Computed values

Within PBE, the point defect $\mathrm{N_{C}}$ in diamond (C) (on 1 of 54 sublattice sites) is found to have a substitution energy E$_{sub}$ of 4.4 eV.

Within PBEsol, cubic Al$_{4}$Ni$_{3}$CoMn$_{4}$Si$_{4}$ (P$\bar{4}$3m) is found to have a DOS near E$_{F}$ (about ±0.4 eV) of 0.475 states/eV per atom.

The neutral point defect $\mathrm{V_{Ti}}$ in a sheet of TiSTe (biaxial strain ε$_{∥}$ = +3%, cell size 36 atoms) was studied in r2SCAN+D3(BJ)-ATM (remark: doubtful), where its valence band maximum below the vacuum level equals 5.7 eV.

trigonal TiSeS (P$\bar{3}$m1) was studied in GFN1-xTB (tight binding) (remark: doubtful: it relaxed to a cell whose proportions differ from the given one's by over 8%), where its DOS near E$_{F}$ (about ±0.4 eV) equals 0.769 states/eV per atom.

A neutral Sn vacancy in Cu2HgSnS4 (I-42m) (32-atom cell, from the pure elements) was studied in MACE-MPA-0 (machine-learned potential), where its defect formation energy equals 3.2 eV.

Within PW91, an orthorhombic Zr$_{3}$CN$_{2}$(001) slab (Immm) (9.9 Å thick film) is found to have a DOS near E$_{F}$ (about ±0.2 eV) of 0.434 states/eV per atom.

Within MACE-MPA-0 (machine-learned potential), triclinic SnHfSe$_{2}$S$_{2}$ (P1) is found to have a volume per atom of 23 Å3/atom.

rhombohedral ordered GaAs$_{0.4}$Sb$_{0.6}$ (R3m) was studied in TPSS, where its DOS near E$_{F}$ (about ±0.4 eV) equals 0.048 states/eV per atom.